Simulation summary

Formula & System & Method & Remark & Initial-state Zn 1s core-level binding energy shift relative to the Zn average in the defect-free film [eV] & Change in the atom's initial-state Zn 1s binding energy on introducing the defect [eV] \\
\hline
non-crystalline InGaZnO4 formed by cooling at 270 kelvin per picosecond & Zn atom (neighbours O at 1.96, 2.10, 2.17 and 2.19 Å; H at 1.65 Å; nearest metal Ga at 2.84 Å; 1.65 Å from the defect) at interstitial H (charge -1; as H on metal; nearest metals Zn at 1.6 Å, In at 1.9 Å, Zn at 2.9 Å, In at 3.1 Å and Ga at 3.2 Å) & r²SCAN & not checked against measurements; a learned potential made the glass; usually not the lowest form at this charge; without the cell's charged background, about 0.2 eV higher per unit of positive charge; with the core hole its sign may differ & 0.51 & 0.11 \\